compound  system  theory  remark  oxygen K-edge photoabsorption cross section at peak 1 of 2 [Mb]  O K-edge absorption cross section at the 2nd of 2 peaks [Mb]
amorphous InGaZnO$_4$ quenched at 3 K/ps  O atom (of a hydroxyl; neighbours Ga at 1.90 Å (which has 4 O), Ga at 2.03 Å (5 O); H at 0.978 Å; 0.98 Å from the defect) at interstitial H (charge +1; as a hydroxyl; nearest metals Ga at 2.3 Å, Ga at 2.4 Å, In at 2.6 Å, Ga at 3.0 Å and Ga at 3.0 Å), spectrum broadened by 1 eV, photon energies calibrated using the experimental ZnO peak  r²SCAN with half a core hole  not checked against measurements; a learned potential made the glass  0.81  1.77